rhombohedral ScAlCO(01$\bar{1}$2) on a cubic RuSi(100) substrate by r²SCAN+rVV10 with HSE06 band edges => valence offset (film less substrate) 0.133 eV, conduction offset (film less substrate) 0.605 eV
cubic SrO(100) on a cubic Si(100) substrate by r²SCAN+rVV10 with HSE06 band edges => valence offset (film less substrate) -2.44 eV, conduction offset (film less substrate) 1.22 eV
tetragonal V$_{8}$N(110)/cubic CoSb$_{3}$(110) interface by r²SCAN+rVV10 with HSE06 band edges (remark: this method failed a lab check: a barrier's change between two metals on one substrate) => electron barrier 0.587 eV, hole barrier 0.207 eV
Fm-3m VN(100) on I-42d AgInTe2(001) by r²SCAN+rVV10 (remark: this method failed a lab check: work of separation) => work of separation 0.642 J/m²
cubic Al(111) on rhombohedral RbLuS$_{2}$(10$\bar{1}$4) by r²SCAN+rVV10 => shortest distance across 2.37 Å, interface dipole 1.30 eV
cubic CrN(100) on a tetragonal Pb$_{2}$ZrTiO$_{6}$(110) [perovskite (100)] substrate by r²SCAN+rVV10 with HSE06 band edges => valence offset (film less substrate) 1.94 eV
cubic YZn(100) on cubic LiCl(100) by r²SCAN+rVV10 (remark: this method failed a lab check: work of separation) => work of separation 0.894 J/m²
cubic RuSi(100) on cubic RuTe$_{2}$(100) by r²SCAN+rVV10 => work of separation 2.02 J/m², shortest distance across 2.49 Å, interface dipole 0.0993 eV